DFT results

r2SCAN meta-GGA gives rhombohedral CrSn3(PO4)6 (R3) a formation energy of -2.10 eV per atom.
r2SCAN meta-GGA gives orthorhombic VFe2B4 (Immm) a formation energy of -0.48 eV per atom.
r2SCAN meta-GGA gives cubic CaMgZnGa (F-43m) a formation energy of -0.29 eV per atom.
r2SCAN meta-GGA predicts that cubic MgRhCuIn (F-43m) has a formation energy of -0.33 eV per atom.
r2SCAN+rVV10 gives C18H13Cl2N3OS (P-1) a formation energy of -0.02 eV per atom.
r2SCAN meta-GGA gives monoclinic Sc2Zn3In3 (Pm) a formation energy of -0.31 eV per atom.
r2SCAN meta-GGA predicts that triclinic V2Pd13 (P-1) has a formation energy of -0.17 eV per atom.
r2SCAN+U predicts that rhombohedral Sr3YCoO6 (R-3c) has a formation energy of -2.89 eV per atom.
r2SCAN meta-GGA predicts that tetragonal LaFeCN (P4/nmm) has a formation energy of -0.55 eV per atom.
r2SCAN+rVV10 gives AgCuAs2Se4 (Fmm2) a formation energy of -0.05 eV per atom.
r2SCAN meta-GGA gives Na3Mg2SbSe6 (C2/m) a formation energy of -1.07 eV per atom.
r2SCAN meta-GGA gives rhombohedral In3Ga8Sn (R3m) a formation energy of 0.16 eV per atom.